[DFT-PBEsol] Cs2BaHg2S4 (C2/m, No. 12): elastic Debye temperature θ_D = 157.1 K
[DFT-PBEsol] L12 Mn3Sb: average volume per atom = 13.3 Å^3/atom
[r2SCAN+D3(BJ)-ATM+SOC] (11-20)-oriented BaCaIrGa surface (R3m, No. 160), film 4.3 angstroms in thickness (remark: doubtful: it includes the strain energy of another functional's geometry): γ_surf = 0.67 J m-2
[WC] Cu3AsS4 (P-43m, No. 215), Au dopant on an As site, substituted fraction x = 1/4: electronic DOS in a window of about ±0.4 eV centered on the Fermi energy = 0.520 states/eV per atom
[SCAN+rVV10] europium dicarbide (EuC2) (I4/mmm, No. 139), (100)-oriented surface, film 3.8 angstroms in thickness: electronic DOS in a window of about ±0.2 eV centered on the Fermi energy = 2.780 states/eV per atom, spin polarization near E_F = 99.70 %, largest atomic spin magnetic moment = 6.565 μ_B
[hybrid DFT (HSE06)] (11-20)-oriented NaLiZnTe2 surface (P3m1, No. 156), film 6.6 angstroms in thickness: calculated E_g^dir = 2.696 eV
[DFT (r2SCAN)] Fe9CoPt2 (P4/mmm), Mn substituting for Fe (site 3 of 4), 1 in 18: electronic DOS in a window of about ±0.4 eV centered on the Fermi energy = 0.521 states/eV per atom, spin polarization near E_F = -49.89 %, cell spin magnetic moment = 57.09 μ_B, largest atomic spin magnetic moment = 3.612 μ_B
[DFT (r2SCAN)] Sc5SiS4 (I4/m, No. 87), Ga dopant on a Si site, substituted fraction x = 1/4: electronic DOS in a window of about ±0.4 eV centered on the Fermi energy = 0.402 states/eV per atom